Computed values

Within PBEsol, a (101)-oriented Rh2Cr surface [I4/mmm] (12.9 Å film) is found to have a density of states within about 0.2 eV of the Fermi energy of 1.061 states/eV per atom.
Within PBEsol, substitutional gallium on the titanium site in Ti3Se4 [P63/m] (16.7% Ga) is found to have a density of states within about 0.4 eV of the Fermi energy of 0.645 states/eV per atom.
Within r²SCAN, WV6 [P-1] is found to have a unit-cell parameter a of 4.249 Å, a b-axis lattice constant of 4.991 Å, a cell length c of 5.017 Å, a density of 8.488 g/cm³, an average nearest-neighbour interatomic distance of 2.585 Å and a mean W–neighbor distance (8 nearest neighbors) of 2.611 Å.
Within HSE06, Sn4PtIr [P4/mmm] is found to have a density of states within about 0.2 eV of the Fermi energy of 0.207 states/eV per atom.
Within HSE12, substitutional cadmium on the indium site in InPt2MgBa [I-4m2] (1 in 5) is found to have a density of states within about 0.4 eV of the Fermi energy of 0.374 states/eV per atom.
Within PBEsol, InZr4C2S [P-6m2] is found to have a density of states within about 0.2 eV of the Fermi energy of 0.256 states/eV per atom, a Hill shear modulus of 102.7 GPa, a Young's modulus (Voigt–Reuss–Hill average) of 250.0 GPa, a C11 of 285.8 GPa, a C12 of 70.60 GPa and a C13 of 86.95 GPa.
Within r2SCAN+SOC, BiZrHf [I4mm] is found to have a mean atomic volume of 23.1 Å³ per atom.
Within r²SCAN, a neutral nickel-on-titanium antisite in Ni9TiSc2 [P4/mmm] (48-atom cell) is found to have a density of states within about 0.4 eV of the Fermi energy of 0.671 states/eV per atom, a spin polarization P close to the Fermi level of -53.21 %, a M_tot per cell of 7.37 μB and a maximum local spin moment of 0.979 μB.
Within PBEsol, a (110)-oriented InCuPdTi surface [F-43m] (11.1 Å film) is found to have a surface formation energy of 1.65 J/m2.
ordered ZrTa0.5Nb0.5Te4 [P-3m1] was studied in r2SCAN+D3(BJ), where its unit-cell parameter a equals 3.822 Å and its cell length c equals 27.20 Å.
Within GAM, the (10-10) surface of Sc3PtZn3Si2 [P-62m] (22.5 Å film) (remark: doubtful: it includes the strain energy of another functional's geometry) is found to have a surface formation energy of 1.72 J/m2.
a (100)-oriented CoVSrP2 surface [I-4m2] (3.8 Å film) was studied in PBEsol, where its magnetization M equals 0.43 μB/atom.